First-principles data

With r²SCAN, we obtain for Mg3Y2Si3N8 (#6) a lattice constant a of 4.819 Å, a cell parameter along the b axis of 6.540 Å and a c of 6.140 Å.
With r²SCAN, we obtain for a substitutional tantalum impurity at the niobium site (TaNb) (5-fold site) in Hf2Nb2CN2 (#44) (doped with 25% tantalum) a lattice constant a of 4.475 Å, a cell parameter along the b axis of 4.478 Å, a c of 8.961 Å, a mean distance between the dopant and its 5 nearest neighbours of 2.205 Å and a change in average atomic volume of -0.214 %.